When an In atom (bonded to 4 O; 3.51 Å from the defect) at an O vacancy holding one H (charge +1; as H on metal; the missing O was bonded to 2 In, 1 Ga and 1 Zn; nearest metals In at 2.0 Å, Zn at 2.2 Å, In at 2.8 Å, Ga at 3.3 Å and Ga at 3.5 Å) in a-InGaZnO4 obtained at a quenching rate of 270 K ps⁻¹ is calculated with DFT-r2SCAN (remark: not checked against measurements; a learned potential made the glass; includes a lasting rearrangement of the glass; without the cell's charged background, about 0.2 eV higher per unit of positive charge; with the core hole its sign may differ), the initial-state ΔBE(In 1s) vs. the In mean in the defect-free film is -0.09 eV and the In 1s BE shift (initial state only, same atom, defective minus pristine) is -0.15 eV.